DFT results

According to r²SCAN, NaRbBi2O4 in C2 has a mean distance from the O site to its 5 nearest neighbours of 2.479 Å.
At the r²SCAN level, Sc3Se2O2 in C2/m shows a mean distance from the O site to its 5 nearest neighbours of 2.263 Å.
At the r²SCAN level, AlIn2Se2O2 in C2/m shows a mean distance from the O site to its 5 nearest neighbours of 2.249 Å.
According to r2SCAN+rVV10, Sn3O2I2 in C2/m has a mean distance from the O site to its 5 nearest neighbours of 2.480 Å.